{"formula": "diamond cubic Si", "sg": "Fd-3m", "case": "interstitial Rh, charge +1, spin 1, about Td symmetry, nucleus: Si with 4 Si at 2.33 to 2.40 Å and 1 Rh at 2.48 Å, 2.48 Å from the atom with the most spin, mean of 4 alike", "xc": "DD-PBE0 on HSE06 geometries", "remark": "the isotropic part lacks core polarization", "isotropic ²⁹Si hyperfine parameter A_iso [MHz]": -6.67, "axial component b of the ²⁹Si hyperfine tensor (A∥ = a + 2b) [MHz]": 3.85}
{"formula": "fluorine incorporated in place of oxygen in an amorphous In-Ga-O network (In-to-Ga ratio of 1 to 5)", "case": "at an O site originally bonded to Ga at 1.84 Å, Ga at 1.84 Å, Ga at 1.92 Å, Fermi level at the conduction band minimum, against ½F2 and ½O2", "xc": "hybrid DFT (HSE06)", "remark": "a learned potential made the glass; not checked against measurements; one site in one model; it settled at another place or with other bonds; includes a lasting rearrangement of the glass", "energy of formation for charge state +1 [eV]": 0.03}
{"formula": "the reaction Rh(CH2CHCHCH2)(Cp)* → Rh(CH2CHCHCH)(Cp)* + H* on Rh(111) precovered with 7.6 CO per nm²", "case": "1.57 nm² cell", "xc": "rev-vdW-DF2", "remark": "this method missed its lab check on clean surfaces' barriers; only an estimate, as no saddle converged; it binds differently on the clean surface", "difference in gas-referenced transition-state energy between the covered and clean surfaces (covered − clean) [eV]": 0.67}
{"formula": "slab model of the monoclinic Hf₀.₅Zr₀.₅O₂ (001) surface (P21/c, free-standing, 6 cation layers)", "case": "Hf and Zr in alternate planes, 2×1 cell, bare, doped with 1 La for Hf and 1 F for O per 53 Å² cell, dopants in the second cation layer at the face with the lower vacuum level before doping", "xc": "r2SCAN+rVV10", "remark": "not checked against measurements", "mean bond-vector displacement upon doping in cation plane 1, counted from the undoped film's higher-vacuum-level face [Å]": 0.02, "mean bond-vector displacement upon doping in cation plane 2, counted from the undoped film's higher-vacuum-level face [Å]": 0.03, "mean bond-vector displacement upon doping in cation plane 3, counted from the undoped film's higher-vacuum-level face [Å]": 0.07, "mean bond-vector displacement upon doping in cation plane 4, counted from the undoped film's higher-vacuum-level face [Å]": 0.14, "mean bond-vector displacement upon doping in cation plane 5, counted from the undoped film's higher-vacuum-level face [Å]": 0.34, "mean bond-vector displacement upon doping in cation plane 6, counted from the undoped film's higher-vacuum-level face [Å]": 0.64}
{"formula": "CH₃OH* dissociation to CH₃O* + H* on Cl/Ir(111) with 7.8 Cl atoms/nm²", "case": "1.03 nm² cell", "xc": "rev-vdW-DF2", "remark": "not checked against measurements; the layer rearranges into a higher form than its reference, and a lower one may exist; the search may have missed a lower arrangement of the layer", "ΔE of reaction with adsorbates at infinite separation [eV]": 1.01}
{"formula": "2-atom Au cluster on hydroxylated monoclinic HfO₂(1̄11), with 2.3 terminal OH and 2.3 bridging OH per nm²", "case": "unreacted with the surface", "xc": "r2SCAN+rVV10", "remark": "this method missed its lab check", "flat-lying to heaped or upright conversion energy [eV]": 0.68}
{"formula": "amorphous phase of In-Ga-Zn-O with 1:4:1 cation stoichiometry", "case": "Ga atom (bonded to 5 O; 3.79 Å from the defect) at an O vacancy (charge 0; the missing O was bonded to 3 In and 1 Ga; nearest metals Ga at 1.6 Å, In at 1.8 Å, In at 2.6 Å, In at 2.7 Å and Ga at 3.2 Å)", "xc": "LAK on r2SCAN geometries", "remark": "such values missed their lab check; a learned potential made the glass", "nuclear quadrupole coupling constant C_Q of ⁷¹Ga [MHz]": -12.5}
{"formula": "the aqueous cleavage of the Zr-N bond of ZrF3-NHZr(OH)3 (a cluster model of the oxidised surface of a nitride of Zr) by HF2⁻", "case": "3 further explicit waters, etchant at 1 mol/L, a path on which the metal first binds the new group", "xc": "ωB97M-V/SMD//B3LYP-D4", "remark": "this method missed its lab check; includes the metal's uptake of water; the metal may hold too few waters; forms with a further bridge, which can be much lower, were left out", "free energy of the second transition state (formation of the Zr–F bond) relative to the isolated reactants at 25 °C [kJ mol⁻¹]": -186.5, "Gibbs free energy change from the isolated reactants to transition state 3 (zirconium–nitrogen bond scission) at 25 °C [kJ mol⁻¹]": -186.2}
{"formula": "oxygen-deficient ZrO₂ in the antipolar Pbca phase, with 1.56% of oxygen sites empty and no charge compensation", "case": "clamped to the polar phase's (111) plane at 0% biaxial strain, in its own lowest orientation, Zr32O63 cell", "xc": "DFT-LDA", "remark": "not checked against measurements", "relative energy (polar Pca2_1 film = 0) [meV per formula unit]": -14.2}
{"formula": "wurtzite aluminium nitride", "case": "Hf atom occupying an Al lattice site next to a Ca atom occupying an Al lattice site, charge -1, spin 1/2, about C1 symmetry, nucleus: Ca with 4 N at 2.19 to 2.24 Å, part of the defect, 3.11 Å from the atom with the most spin", "xc": "hybrid DFT (HSE06)", "remark": "the isotropic part lacks core polarization", "⁴³Ca Fermi-contact hyperfine constant [MHz]": -0.61, "anisotropic ⁴³Ca hyperfine constant b (A∥ = a + 2b) [MHz]": -0.94}
{"formula": "α-cristobalite SiO2(101) with 4.9 single silanols per nm²", "case": "band of the bend of OH bonded to Si (one mode per cell) at the reacting site after the step O-H* + Ir(EtCp)(cod) → O-Ir(cod)* + EtCpH (cod = 1,5-cyclooctadiene), 1.6 nm² cell", "xc": "DFT (PBEsol)", "remark": "not checked against measurements; another conformer than in r2SCAN+rVV10; the product may have lower forms", "infrared band strength per cell for out-of-plane polarisation [km/mol]": 26}
{"formula": "substoichiometric polar Pca2_1 HfO₂ with uncompensated oxygen vacancies occupying 1.56% of the O sublattice", "case": "clamped to the polar phase's (001) plane at 0% biaxial strain, in its own lowest orientation, Hf32O63 cell", "xc": "HSE06 on r2SCAN+rVV10 geometries", "remark": "not checked against measurements", "calculated band gap Eg (counting any defect levels) [eV]": 2.8}
{"formula": "tetragonal (P42/nmc) ZrO2 with Se on 3.12% of the anion sites", "case": "stress-free, Zr32O62Se2 cell", "xc": "r2SCAN+rVV10", "remark": "not checked against measurements; the tetragonal cell is distorted, and is tetragonal only on average", "minimum pseudocubic lattice parameter [Å]": 5.140, "intermediate-length cell edge in the pseudocubic setting [Å]": 5.152, "largest of the three pseudocubic cell lengths [Å]": 5.296}
{"formula": "bare β-Ga2O3(010)", "case": "O atom (bonded to C; O-C 1.14 Å; one of 3 alike) of intact adsorbed Mo(CO)6, coverage 0.73 per nm²", "xc": "HSE06 ΔSCF on r2SCAN+rVV10 geometries", "remark": "its lab check passed, but had no case like this; the surface is metastable, as it has a lower form", "BE(O 1s) relative to E_vac of the surface prior to adsorption (single-line experimental calibration) [eV]": 539.69, "O 1s chemical shift referenced to the substrate's own O 1s line [eV]": 3.40}
{"formula": "B diffusion along the Σ11 (113)[11̄0] symmetric tilt grain boundary in fcc Cu", "xc": "RPBE", "remark": "the same calculation in r2SCAN missed its lab check", "activation energy for migration of interstitial B along [11̄0] [eV]": 1.48, "activation energy for migration of interstitial B along [332̄] [eV]": 1.48}
{"formula": "gas-phase ion-pair formation e⁻ + TiH(NHMe)3 → Ti(NHMe)3⁺ + H⁻ + e⁻", "xc": "CCSD(T)//ωB97X-D3(BJ)", "remark": "not checked against measurements", "thermodynamic threshold energy at 0 K [eV]": 7.94}